- hydroxylated α-cristobalite SiO₂(101) (single silanols, 4.9 OH/nm²), band of the O-H stretch of hydrogen-bonded OH bonded to Hf and Si (one mode per cell) at the reacting site before the step O-HfBr3* + H2O → O-HfBr2(OH)* + HBr (earlier: HfBr4 binds at O-H and loses Br as HBr), 1.6 nm² cell: PBEsol (remark: not checked against measurements; rough, from few k-points) IR intensity per cell summed over both in-plane directions 860 km/mol
- Si(100)-p(2×2) (clean, buckled dimers), band of the skeletal bend at N bonded to two C and Si (mixed with the motion of the slab's own bonds; one mode per cell) at the reacting site after the step HfCp(NMe2)3 → Hf(C5H5)(NMe2)2* + NMe2*, 1.2 nm² cell: PBEsol (remark: not checked against measurements; the product may have lower forms; rough, from few k-points) IR intensity per cell summed over both in-plane directions 8.8 km/mol
- hydroxylated α-Al₂O₃(0001) surface with 15.3 bridging OH groups per nm², band of the bend of CH bonded to two C and Ru (mixed with the C-C stretch of CH bonded to two C and Ru; the 2nd highest in wavenumber of 5 such; 2 modes per cell) at the reacting site after the step O-H* + Ru(EtCp)2 → O-Ru(EtCp)* + EtCpH, 1.4 nm² cell: rev-vdW-DF2 (remark: not checked against measurements; the product may have lower forms) IR intensity per cell with the field normal to the surface 2.5 km/mol
- β-phase Si₃N₄ (0001) surface with areal densities of 6.0 NH₂/nm² and 6.0 NH/nm², band of the antisymmetric deformation of CH3 bonded to N (mixed with the antisymmetric deformation of CH3 bonded to C; 4 modes per cell) at the reacting site after the step N-H* + Mo(NtBu)2(NMe2)2 → N-Mo(NtBu)2(NMe2)* + HNMe2, 1.5 nm² cell: PBEsol (remark: not checked against measurements; the product may have lower forms) IR intensity per cell with the field normal to the surface 13 km/mol
- bare Mo(110), band of the symmetric Mo-N stretch of N bonded to two C and two Mo (mixed with the motion of the slab's own bonds; one mode per cell) at the reacting site after the step SiMe3(NMe2) → SiMe3* + NMe2*, 1.1 nm² cell: r²SCAN+rVV10 (remark: not checked against measurements; the product may have lower forms) IR intensity per cell with the field normal to the surface 0.9 km/mol
- clean Ru(0001), band of the antisymmetric deformation of CH3 bonded to N (mixed with the umbrella of CH3 bonded to N; the higher in wavenumber of 2 such; 2 modes per cell) at the reacting site before the step SiMe3* → SiMe2* + Me* (earlier: SiMe3(NMe2) dissociates at its bond to NMe2), 1.0 nm² cell: PBEsol (remark: not checked against measurements) IR intensity per cell with the field normal to the surface 2.2 km/mol